Calculated properties

crystal, system, theory, remark, binding energy Eb of the fluorine 1s level with respect to the vacuum level of the surface without adsorbates (calibrated to one measured line) [eV]
fluorinated monoclinic HfO₂(001) with 7.6 × 10¹⁴ bridging F atoms/cm², "F atom (in C4F5; bonded to C, and to Hf of the surface) of reacted hexafluorobutadiene (split into C4F5 (on Hf and O) and F (on Hf)), coverage 0.95 per nm²", r2SCAN ΔSCF on r2SCAN+rVV10 geometries, "its lab check passed, but had no case like this; one of several forms of this termination; the surface is metastable, as it has a lower form; other products may be lower", 693.48